Calculated properties

Calculations on AlScTa2O8 (P2) with LDA yield a calculated band gap E_g of 3.56 eV.